Crystal; Case; Method; Remark; Shortest bond from adsorbate Ir to surface B [Å]; Ir-F bond length within the adsorbate [Å]
IrF adsorbed on Ir(111) precovered with 23.3 B per nm²; 1.03 nm² cell; rev-vdW-DF2; "the surface itself rearranges; the search may have missed a lower arrangement of the layer"; 2.01; 1.92